Crystal, Space group, System, Theory, Remark, Result, experiment
Ba3PbS2O10, Cm, -, DFT-PBE, -, "reciprocal of the direction-averaged inverse hole effective mass 2.389 m₀; E_mix (ref. Pb2SO5 and Ba2SO5, both C2/m) -50.72 meV atom⁻¹", -
niobium selenide (Nb2Se3), No. 11, "(010)-oriented surface, 6.9 Å film", DFT-PBEsol, doubtful: it includes the strain energy of another functional's geometry, surface energy 0.9 J/m2, -
ordered Hf0.5Zr0.5N, No. 187, "(11-20)-oriented surface, 6.3 Å film", DFT-PBE, doubtful: it includes the strain energy of another functional's geometry, surface energy 2.5 J/m2, -
intermetallic NiCu2, No. 225, "(110)-oriented surface, 11.3 Å film", DFT (LDA), -, electron work function 5.2 eV, -
intermetallic ZrGa3, No. 139, "(100)-oriented surface, 5.9 Å film", DFT (LDA), -, N(E) within ~0.2 eV of E_F 0.550 states/eV per atom, -
O3-type NaCrS2, -, "cobalt at the chromium position (CoCr), 1 in 7", DFT-r2SCAN, -, net spin magnetization integrated over the cell 18 Bohr magnetons; maximum atom-resolved spin moment 3.018 Bohr magnetons, -
α-SnO, P4/nmm, -, r²SCAN+rVV10, -, enthalpy of formation -1.5 eV per atom, formation enthalpy = -285.8 kJ/mol (romarchite)
Ge, P43212, "(001) surface, 7.1 Å film, hydrogen-capped", DFT (LDA), -, electron affinity (EA) 3.4 eV, -